HSE06, with r2SCAN's spin-orbit correction gives RbCeCuSe₃ (space group Cmcm, orthorhombic) a calculated absorber energy bandgap (Eg) in the photodiode of 1.55 eV. r2SCAN+rVV10 gives InSbSe (space group P3m1, trigonal) a shear elastic modulus of 14 GPa and a Young's modulus E of 36 GPa. HSE06 hybrid DFT gives WO3 (space group R3m) a calculated direct band gap of 4.47 eV. As measured, WO3 (P21/c) has a smallest direct gap of 3.5 eV (direct optical gap, photoelectrochemical). r2SCAN, for the best-conducting or the mean polarisation predicts that PaMn₂ (space group Fd3̄m, cubic) (remark: above a zero of ε1 at 0.40 eV that is too damped to count) has a lowest plasmon energy for the most conductive or the average polarisation of 11.57 eV. r2SCAN meta-GGA gives Pb4Cu2Se5 (space group P-3m1) (remark: without spin-orbit coupling) a calculated energy gap of 0.14 eV. AMSET (r2SCAN's bands fitted to HSE06's, with spin-orbit coupling) gives GaAsO4 (space group I41md) (temperature: 300, bands: hse06, carriers: electrons, doping: 19) a μe (AMSET, 300 K) of 229 cm²/(V s), an AMSET-calculated n-type mobility at 300 K along the axis with the second-highest mobility of 216 cm²/(V s), a POP share of the total electron scattering rate at 300 K (pure crystal) of 95 %, a Fröhlich scattering rate for electrons in the pristine material at 300 K of 24.7 per ps, an electron drift mobility μ computed using AMSET at a carrier density of 10¹⁹ cm⁻³ and 300 K of 181 cm²/(V s) and an AMSET n-type conductivity at 300 K for n = 10¹⁹ cm⁻³ of 290 S/cm. r2SCAN meta-GGA predicts that Be₂Ge₃O₈(1 0 0) (space group C2/m, monoclinic) has a γ_surf of 0.63 J m-2. r2SCAN meta-GGA gives Mn2GaAlSi2 (space group P4mm) a shear elastic modulus of 147 GPa and a Young's modulus E of 348 GPa. DFT (PBEsol) predicts that Ba2AgN (space group Cmcm) has a volumetric mass density of 6.12 g cm⁻³ and a N(EF) of 0.08 per eV per atom. r2SCAN meta-GGA predicts that Na₂BaMo₂O₈ (space group C2/c, monoclinic) has a magnetic moment per atom of 0.00 μ_B/atom. r2SCAN+rVV10 gives Sr₆Ca₂YO₉ (space group R3̄, rhombohedral) a shear elastic modulus of 68 GPa and a Young's modulus E of 169 GPa. r2SCAN meta-GGA predicts that LiTi3Pd2O (space group Fd-3m) has a shear elastic modulus of 55 GPa and a Young's modulus E of 147 GPa. HSE06 hybrid DFT gives ordered K₀.₅Li₀.₅ZnAs (space group P3̄m1, trigonal) a calculated direct band gap of 1.19 eV. a model fitted to full electron-phonon transport (PBEsol, on bands fitted to HSE06's, with spin-orbit coupling) predicts that ordered Mg₀.₅Hg₀.₅O (space group R3̄m, rhombohedral) (carriers: electrons) (remark: not converged) has an optimal orientation-averaged n-type S²σ from a model fitted to full e-ph matrix elements of 44 μW/(cm K²). r2SCAN meta-GGA predicts that NaTh₂Si₆N₁₁ (space group P4bm, tetragonal) has a magnetic moment per atom of 0.00 μ_B/atom. Boltzmann equation in PET-MAD, on a structure that the potential relaxed and DFT didn't gives Y₂Ti₂O₇ (yttrium dititanate) (space group Fd3̄m, cubic) (temperature: 300) a MLIP-predicted mean relative line width of the phonon modes at 300 K from the Peierls-Boltzmann equation of 16.10 %. HSE06 hybrid DFT predicts that Zn3H2Cl4 (space group Fdd2) has a formation energy per atom of -0.85 eV atom⁻¹. r2SCAN meta-GGA predicts that Hf₃CO₄ (space group Cmcm, orthorhombic) has a r2SCAN high-frequency relative permittivity of 5.35. HSE06 hybrid DFT predicts that Tl₃InSb₂Te₂Se₄ (space group C2/m, monoclinic) has a calculated energy gap of 0.91 eV. r2SCANh predicts that Ge₃Te₂Se (space group P3m1, trigonal) has a calculated energy gap of 0.77 eV. r2SCAN meta-GGA gives MgPtH(1 1 1) (space group P4/mmm, tetragonal) a γ_surf of 1.07 J m-2. r2SCAN meta-GGA predicts that Sc2WO6 (space group P42/mnm) has an aa component of the lattice thermal conductivity tensor at 300 K (BTE with r2SCAN force constants) of 10.43 W/m·K, a b-axis lattice thermal conductivity at 300 K from the Boltzmann transport equation with r2SCAN of 10.43 W/m·K, a lattice thermal conductivity κL in the c direction at 300 K from the phonon BTE with the r2SCAN functional of 9.58 W/m·K, a κ-weighted median phonon MFP (r2SCAN, BTE, 300 K) of 51.5 nm, an isotope-pure κph at T = 300 K, averaged over directions (BTE, r2SCAN) of 10.19 W/m·K and a 4ph scattering rate Γ_4ph normalised by the total rate for heat-carrying modes at 300 K (BTE with r2SCAN force constants) of 7.1 %. phonons alone in r2SCAN, at 300 K gives Sc₃AlO (space group Pm3̄m, cubic) (spin-orbit: if heavy) a ρph(300 K) of 31.47 μΩ-cm and an electron MFP at 300 K (r²SCAN, incl. SOC correction if any) of 4.6 nm. HSE06 hybrid DFT predicts that langbeinite-type Tl₂Mg₂(SO₄)₃ (remark: without LO-TO splitting) has a highest optical phonon frequency at Γ of 1243 cm^-1. r2SCAN+rVV10 gives NaNbTe₂(101̄3) (space group P6₃/mmc, hexagonal) (remark: perhaps lowered by a distortion) a γ_surf of 0.50 J m-2. r2SCAN meta-GGA predicts that Mn₃Co₈Si₅(1 1 0) (space group Pm3̄m, cubic) has a γ_surf of 2.22 J m-2. r2SCAN meta-GGA gives B₄AsP₃ (space group I4̄2m, tetragonal) a volumetric mass density of 3.61 g cm⁻³, an energy relative to competing phases of 13 meV atom⁻¹ and an energy of cohesion of 5.11 eV atom⁻¹. r2SCAN meta-GGA gives Sr₂AlIrSbO₃ (space group P4/nmm, tetragonal) a volumetric mass density of 7.26 g cm⁻³, an energy relative to competing phases of 105 meV atom⁻¹, an energy of cohesion of 5.46 eV atom⁻¹ and a N(EF) of 0.28 per eV per atom. Meep, on r2SCAN with the gap of HSE06 gives tetragonal scheelite bismuth vanadium tetraoxide a 248 nm extinction ratio as a wire-grid polarizer of 29.0 dB and a wire-grid transmittance T at λ = 248 nm of 43 %. r2SCAN meta-GGA gives HfTiMoC₃ (space group R3̄m, rhombohedral) a magnetic moment per atom of 0.00 μ_B/atom. HSE06 hybrid DFT predicts that Rb₂ZnBr₄ (rubidium zinc bromide) (space group P2₁/m, monoclinic) has a calculated direct band gap of 4.91 eV and a calculated energy gap including spin-orbit interaction of 4.82 eV. HSE06 hybrid DFT predicts that Mg₂Hf₂(CN₂)₃N₂ (space group R3̄m, rhombohedral) has a calculated direct band gap of 4.16 eV.